First-principles data

(010) face of orthorhombic NiSi (Pnma, b shortest), initially bare, with fluorine adsorbed at an areal density of 10.6 atoms nm⁻², 1.13 nm² cell / r2SCAN+rVV10 (remark: a rebuilt layer, which a real surface needn't reach; from a provisional projection; the starting surface has a lower form) / ICOHP_avg,before of retained Ni–Si back bonds for surface Ni that ends up bonded to 1 added F: -2.20 eV / final-state average ICOHP of the unbroken back bonds to Si of surface Ni atoms having 1 added F neighbors: -2.32 eV